First-principles data

amorphous In39Zn32Sn29 oxide by r2SCAN+rVV10 (remark: a learned potential made the glass; this method failed its lab check; its conductivities tend to be low) → harmonic (Allen-Feldman) thermal conductivity at 100 K 0.446 W m-1 K-1, harmonic (Allen-Feldman) thermal conductivity at 150 K 0.586 W m-1 K-1, harmonic (Allen-Feldman) thermal conductivity at 200 K 0.683 W m-1 K-1, harmonic (Allen-Feldman) thermal conductivity at 250 K 0.750 W m-1 K-1, harmonic (Allen-Feldman) thermal conductivity at 400 K 0.851 W m-1 K-1, harmonic (Allen-Feldman) thermal conductivity at 500 K 0.881 W m-1 K-1
amorphous (TiO2)0.48(ZrO2)0.29(SiO2)0.23 by r2SCAN+rVV10 (remark: a learned potential made the glass; this method failed its lab check; its conductivities tend to be low) → harmonic (Allen-Feldman) thermal conductivity at 100 K 0.447 W m-1 K-1, harmonic (Allen-Feldman) thermal conductivity at 150 K 0.635 W m-1 K-1, harmonic (Allen-Feldman) thermal conductivity at 200 K 0.770 W m-1 K-1, harmonic (Allen-Feldman) thermal conductivity at 250 K 0.869 W m-1 K-1, harmonic (Allen-Feldman) thermal conductivity at 400 K 1.04 W m-1 K-1, harmonic (Allen-Feldman) thermal conductivity at 500 K 1.09 W m-1 K-1
amorphous Al60Y26Si14 oxynitride with 32% N by r2SCAN+rVV10 (remark: a learned potential made the glass; this method failed its lab check; its conductivities tend to be low) → harmonic (Allen-Feldman) thermal conductivity at 100 K 0.441 W m-1 K-1, harmonic (Allen-Feldman) thermal conductivity at 150 K 0.661 W m-1 K-1, harmonic (Allen-Feldman) thermal conductivity at 200 K 0.825 W m-1 K-1, harmonic (Allen-Feldman) thermal conductivity at 250 K 0.944 W m-1 K-1, harmonic (Allen-Feldman) thermal conductivity at 400 K 1.14 W m-1 K-1, harmonic (Allen-Feldman) thermal conductivity at 500 K 1.21 W m-1 K-1
amorphous Sb60Te10Se30 (at.%) by r2SCAN+rVV10 (remark: a learned potential made the glass; this method failed its lab check; its conductivities tend to be low) → harmonic (Allen-Feldman) thermal conductivity at 600 K 0.181 W m-1 K-1
amorphous C81Si19 at 2.140 g/cm³ by r2SCAN+rVV10 (remark: a learned potential made the glass; this method failed its lab check; its conductivities tend to be low) → harmonic (Allen-Feldman) thermal conductivity at 600 K 1.45 W m-1 K-1
amorphous (SiO2)0.648(ZnO)0.253(Y2O3)0.06(Na2O)0.038 by r2SCAN+rVV10 (remark: a learned potential made the glass; this method failed its lab check; its conductivities tend to be low) → harmonic (Allen-Feldman) thermal conductivity at 100 K 0.379 W m-1 K-1, harmonic (Allen-Feldman) thermal conductivity at 150 K 0.497 W m-1 K-1, harmonic (Allen-Feldman) thermal conductivity at 200 K 0.575 W m-1 K-1, harmonic (Allen-Feldman) thermal conductivity at 250 K 0.631 W m-1 K-1, harmonic (Allen-Feldman) thermal conductivity at 400 K 0.731 W m-1 K-1, harmonic (Allen-Feldman) thermal conductivity at 500 K 0.768 W m-1 K-1
amorphous As13Sb31Se56 by r2SCAN+rVV10 (remark: a learned potential made the glass; this method failed its lab check; its conductivities tend to be low) → harmonic (Allen-Feldman) thermal conductivity at 600 K 0.165 W m-1 K-1
amorphous Si0.61Al0.24Ca0.15O1.346N0.256 by r2SCAN+rVV10 (remark: a learned potential made the glass; this method failed its lab check; its conductivities tend to be low) → harmonic (Allen-Feldman) thermal conductivity at 600 K 1.17 W m-1 K-1
amorphous Ge25Te40Se35 by r2SCAN+rVV10 (remark: a learned potential made the glass; this method failed its lab check; its conductivities tend to be low) → harmonic (Allen-Feldman) thermal conductivity at 600 K 0.127 W m-1 K-1
amorphous Ga17Ge14Se57Te12 by r2SCAN+rVV10 (remark: a learned potential made the glass; this method failed its lab check; its conductivities tend to be low) → harmonic (Allen-Feldman) thermal conductivity at 600 K 0.154 W m-1 K-1
amorphous Si91Mg9 oxynitride with 60% N by r2SCAN+rVV10 (remark: a learned potential made the glass; this method failed its lab check; its conductivities tend to be low) → harmonic (Allen-Feldman) thermal conductivity at 100 K 0.457 W m-1 K-1, harmonic (Allen-Feldman) thermal conductivity at 150 K 0.722 W m-1 K-1, harmonic (Allen-Feldman) thermal conductivity at 200 K 0.923 W m-1 K-1, harmonic (Allen-Feldman) thermal conductivity at 250 K 1.07 W m-1 K-1, harmonic (Allen-Feldman) thermal conductivity at 400 K 1.34 W m-1 K-1, harmonic (Allen-Feldman) thermal conductivity at 500 K 1.44 W m-1 K-1
amorphous (ZnO)0.7(SnO2)0.3 by r2SCAN+rVV10 (remark: a learned potential made the glass; this method failed its lab check; its conductivities tend to be low) → harmonic (Allen-Feldman) thermal conductivity at 600 K 0.905 W m-1 K-1
amorphous Ge27Sb25Se24S24 by r2SCAN+rVV10 (remark: a learned potential made the glass; this method failed its lab check; its conductivities tend to be low) → harmonic (Allen-Feldman) thermal conductivity at 600 K 0.171 W m-1 K-1
amorphous (HfO2)0.72(TiO2)0.28 by r2SCAN+rVV10 (remark: a learned potential made the glass; this method failed its lab check; its conductivities tend to be low) → harmonic (Allen-Feldman) thermal conductivity at 600 K 1.06 W m-1 K-1
amorphous Ta67Si33 oxide by r2SCAN+rVV10 (remark: a learned potential made the glass; this method failed its lab check; its conductivities tend to be low) → harmonic (Allen-Feldman) thermal conductivity at 600 K 0.729 W m-1 K-1
amorphous Ti-Bi-Te-O (cation ratio Ti:Bi:Te = 62:17:21) by r2SCAN+rVV10 (remark: a learned potential made the glass; this method failed its lab check; its conductivities tend to be low) → harmonic (Allen-Feldman) thermal conductivity at 600 K 0.928 W m-1 K-1
amorphous Ge31As22Se21S26 by r2SCAN+rVV10 (remark: a learned potential made the glass; this method failed its lab check; its conductivities tend to be low) → harmonic (Allen-Feldman) thermal conductivity at 100 K 0.163 W m-1 K-1, harmonic (Allen-Feldman) thermal conductivity at 150 K 0.176 W m-1 K-1, harmonic (Allen-Feldman) thermal conductivity at 200 K 0.182 W m-1 K-1, harmonic (Allen-Feldman) thermal conductivity at 250 K 0.186 W m-1 K-1, harmonic (Allen-Feldman) thermal conductivity at 400 K 0.190 W m-1 K-1, harmonic (Allen-Feldman) thermal conductivity at 500 K 0.190 W m-1 K-1
amorphous Zr57Al27Y16 oxynitride with 10% N by r2SCAN+rVV10 (remark: a learned potential made the glass; this method failed its lab check; its conductivities tend to be low) → harmonic (Allen-Feldman) thermal conductivity at 100 K 0.483 W m-1 K-1, harmonic (Allen-Feldman) thermal conductivity at 150 K 0.695 W m-1 K-1, harmonic (Allen-Feldman) thermal conductivity at 200 K 0.848 W m-1 K-1, harmonic (Allen-Feldman) thermal conductivity at 250 K 0.957 W m-1 K-1, harmonic (Allen-Feldman) thermal conductivity at 400 K 1.13 W m-1 K-1, harmonic (Allen-Feldman) thermal conductivity at 500 K 1.18 W m-1 K-1
amorphous (In2O3)0.481(GeO2)0.326(ZnO)0.193 by r2SCAN+rVV10 (remark: a learned potential made the glass; this method failed its lab check; its conductivities tend to be low) → harmonic (Allen-Feldman) thermal conductivity at 600 K 0.815 W m-1 K-1
amorphous Ge5Se95 by r2SCAN+rVV10 (remark: a learned potential made the glass; this method failed its lab check; its conductivities tend to be low) → harmonic (Allen-Feldman) thermal conductivity at 100 K 0.122 W m-1 K-1, harmonic (Allen-Feldman) thermal conductivity at 150 K 0.128 W m-1 K-1, harmonic (Allen-Feldman) thermal conductivity at 200 K 0.130 W m-1 K-1, harmonic (Allen-Feldman) thermal conductivity at 250 K 0.131 W m-1 K-1, harmonic (Allen-Feldman) thermal conductivity at 400 K 0.132 W m-1 K-1, harmonic (Allen-Feldman) thermal conductivity at 500 K 0.133 W m-1 K-1
amorphous Zn74Si14W12 oxide by r2SCAN+rVV10 (remark: a learned potential made the glass; this method failed its lab check; its conductivities tend to be low) → harmonic (Allen-Feldman) thermal conductivity at 600 K 0.741 W m-1 K-1
amorphous Ge25Sb18Se57 by r2SCAN+rVV10 (remark: a learned potential made the glass; this method failed its lab check; its conductivities tend to be low) → harmonic (Allen-Feldman) thermal conductivity at 600 K 0.166 W m-1 K-1
amorphous (SiO2)0.66(BaO)0.34 by r2SCAN+rVV10 (remark: a learned potential made the glass; this method failed its lab check; its conductivities tend to be low) → harmonic (Allen-Feldman) thermal conductivity at 100 K 0.312 W m-1 K-1, harmonic (Allen-Feldman) thermal conductivity at 150 K 0.398 W m-1 K-1, harmonic (Allen-Feldman) thermal conductivity at 200 K 0.459 W m-1 K-1, harmonic (Allen-Feldman) thermal conductivity at 250 K 0.503 W m-1 K-1, harmonic (Allen-Feldman) thermal conductivity at 400 K 0.586 W m-1 K-1, harmonic (Allen-Feldman) thermal conductivity at 500 K 0.617 W m-1 K-1
amorphous Hf0.65Si0.35O0.8N0.8 by r2SCAN+rVV10 (remark: a learned potential made the glass; this method failed its lab check; its conductivities tend to be low) → harmonic (Allen-Feldman) thermal conductivity at 100 K 0.325 W m-1 K-1, harmonic (Allen-Feldman) thermal conductivity at 150 K 0.449 W m-1 K-1, harmonic (Allen-Feldman) thermal conductivity at 200 K 0.548 W m-1 K-1, harmonic (Allen-Feldman) thermal conductivity at 250 K 0.626 W m-1 K-1, harmonic (Allen-Feldman) thermal conductivity at 400 K 0.763 W m-1 K-1, harmonic (Allen-Feldman) thermal conductivity at 500 K 0.809 W m-1 K-1
amorphous Si93O7 (2.376 g/cc) by r2SCAN+rVV10 (remark: a learned potential made the glass; this method failed its lab check; its conductivities tend to be low) → harmonic (Allen-Feldman) thermal conductivity at 100 K 0.440 W m-1 K-1, harmonic (Allen-Feldman) thermal conductivity at 150 K 0.577 W m-1 K-1, harmonic (Allen-Feldman) thermal conductivity at 200 K 0.655 W m-1 K-1, harmonic (Allen-Feldman) thermal conductivity at 250 K 0.702 W m-1 K-1, harmonic (Allen-Feldman) thermal conductivity at 400 K 0.763 W m-1 K-1, harmonic (Allen-Feldman) thermal conductivity at 500 K 0.779 W m-1 K-1
amorphous In13Ge22Se65 by r2SCAN+rVV10 (remark: a learned potential made the glass; this method failed its lab check; its conductivities tend to be low) → harmonic (Allen-Feldman) thermal conductivity at 100 K 0.145 W m-1 K-1, harmonic (Allen-Feldman) thermal conductivity at 150 K 0.155 W m-1 K-1, harmonic (Allen-Feldman) thermal conductivity at 200 K 0.160 W m-1 K-1, harmonic (Allen-Feldman) thermal conductivity at 250 K 0.162 W m-1 K-1, harmonic (Allen-Feldman) thermal conductivity at 400 K 0.165 W m-1 K-1, harmonic (Allen-Feldman) thermal conductivity at 500 K 0.165 W m-1 K-1
amorphous As7S73Te20 by r2SCAN+rVV10 (remark: a learned potential made the glass; this method failed its lab check; its conductivities tend to be low) → harmonic (Allen-Feldman) thermal conductivity at 600 K 0.151 W m-1 K-1
amorphous (In2O3)0.802(HfO2)0.198 by r2SCAN+rVV10 (remark: a learned potential made the glass; this method failed its lab check; its conductivities tend to be low) → harmonic (Allen-Feldman) thermal conductivity at 600 K 0.893 W m-1 K-1
amorphous C70Si30 at 2.770 g/cm³ by r2SCAN+rVV10 (remark: a learned potential made the glass; this method failed its lab check; its conductivities tend to be low) → harmonic (Allen-Feldman) thermal conductivity at 100 K 0.456 W m-1 K-1, harmonic (Allen-Feldman) thermal conductivity at 150 K 0.738 W m-1 K-1, harmonic (Allen-Feldman) thermal conductivity at 200 K 0.949 W m-1 K-1, harmonic (Allen-Feldman) thermal conductivity at 250 K 1.10 W m-1 K-1, harmonic (Allen-Feldman) thermal conductivity at 400 K 1.34 W m-1 K-1, harmonic (Allen-Feldman) thermal conductivity at 500 K 1.42 W m-1 K-1
amorphous (SnO2)0.74(HfO2)0.26 by r2SCAN+rVV10 (remark: a learned potential made the glass; this method failed its lab check; its conductivities tend to be low) → harmonic (Allen-Feldman) thermal conductivity at 100 K 0.410 W m-1 K-1, harmonic (Allen-Feldman) thermal conductivity at 150 K 0.557 W m-1 K-1, harmonic (Allen-Feldman) thermal conductivity at 200 K 0.666 W m-1 K-1, harmonic (Allen-Feldman) thermal conductivity at 250 K 0.744 W m-1 K-1, harmonic (Allen-Feldman) thermal conductivity at 400 K 0.870 W m-1 K-1, harmonic (Allen-Feldman) thermal conductivity at 500 K 0.908 W m-1 K-1
amorphous Mg50Si50 oxynitride with 40% N by r2SCAN+rVV10 (remark: a learned potential made the glass; this method failed its lab check; its conductivities tend to be low) → harmonic (Allen-Feldman) thermal conductivity at 600 K 1.47 W m-1 K-1
amorphous (In2O3)0.342(ZnO)0.295(SnO2)0.242(HfO2)0.121 by r2SCAN+rVV10 (remark: a learned potential made the glass; this method failed its lab check; its conductivities tend to be low) → harmonic (Allen-Feldman) thermal conductivity at 600 K 0.892 W m-1 K-1